Simulation summary

Compound, Space group, Case, Functional, Remark, m_e* [mₑ], experiment
monoclinic RhTeCl, C2/m, applied [001]–[010] shear of +2.4%, HSE06+D3, doubtful, 0.46, -
tetragonal CsTlSe, P4/nmm, -, SCAN, doubtful, 0.50, -
KGaSiS4, I-4, -, DFT-r2SCAN, doubtful, 1.63, -
monoclinic C₆H₄BBrO₂, C2/c, "(001) biaxial strain, ε = -0.75%", HSE06+D3, -, 1.50, -
orthorhombic Al₃N₂P, Cmc2₁, -, mBJ, -, 0.43, -
monoclinic IrAlCl₆, C2/m, -, optB88-vdW, doubtful, 3.02, -
hexagonal SiO₂, P6₃22, -, r2SCAN+rVV10, -, 0.56, "SiO2 (amorphous): electron mass = 0.5 m_e (film, tunnelling effective mass, thermally grown thin oxide, Fowler-Nordheim tunnelling)"
tetragonal SrCaSn₂O₆, P4/mmm, -, DFT-r2SCAN, -, 0.24, -
hexagonal ZrS₂, P6₃mc, -, rev-vdW-DF2, -, 0.66, -
hexagonal LaSH, P6̄m2, 6 GPa, PBEsol+D3(BJ), -, 0.35, -
rhombohedral CaTlInPbCl₆, R3, -, DFT-HSE06, doubtful, 1.21, -
monoclinic Ga₂AlP₃, Cm, -, mBJ, doubtful, 0.33, -
rhombohedral SrLu₂HfO₆, R3̄, -, MS2, -, 0.43, -
tetragonal BNH₂, P4₃2₁2, -, rVV10, -, 1.71, -
rhombohedral Cd₂InTaO₆, R3, -, r2SCAN-L, -, 0.31, -
beta-Zn₂V₂O₇, C2/m, applied [010]–[100] shear of +5.4%, optB88-vdW, "doubtful: the cells may differ in a second way, such as a distortion that only some of them made, so their differences needn't come from the stated change", 1.53, -
zinc blende AlN, -, 9 GPa, DFT-r2SCAN, -, 0.37, -
pyrite-type MgSe₂, Pa3̄, -, DFT (LDA), -, 0.58, -
monoclinic RbAlP, C2/m, -0.8% strain applied along the [010] axis, TASK, -, 0.63, -
rhombohedral NaSc₂SbO₆, R3, using the NaSc₂BiO₆ cell parameters, DFT-PBEsol, -, 0.62, -
orthorhombic Cs₂AuBi, Cmcm, "(100) biaxial strain, ε = -1.5%", DFT-r2SCAN, doubtful, 0.71, -
cubic MnTiF₆, Fm3̄m, "(111) biaxial strain, ε = -1.5%", DFT-r2SCAN, doubtful, 3.37, -
rhombohedral PbHg₃STe₃, R3m, -, MVS, -, 0.21, -
Sc2GaF9, P-3m1, -2.4% uniaxial strain along [0001], DFT (LDA), doubtful, 4.09, -
trigonal MgAl₂GeO₆, P3̄m1, "-2.4% (0001) biaxial strain, out-of-plane dimension fixed", rev-vdW-DF2, doubtful: the gap is so narrow that the bands may be inverted, 0.43, -
CsOsF6, R-3m, +1% uniaxial strain along [1-100], OFR2, doubtful, 5.83, -
rhombohedral CBrAs, R3m, -, HSE06+D3, -, 1.16, -
orthorhombic Be₂AsN₃, Cmc2₁, -, DFT-r2SCAN, -, 0.55, -
monoclinic C₂₆H₁₆O₂, P2₁/c, "(010) biaxial strain, ε = +3%", r2SCAN+D3(BJ), -, 2.07, -
cubic RbTaO₃, -, using the KTaO₃ cell parameters, DFT-PBEsol, -, 0.38, -
orthorhombic Ba₃Sn₂O₇, Cmmm, -, DFT-PBEsol, -, 0.30, -
orthorhombic WSnO₄, Pnna, applied [010]–[001] shear of +3.6%, DFT-PBEsol, -, 1.63, -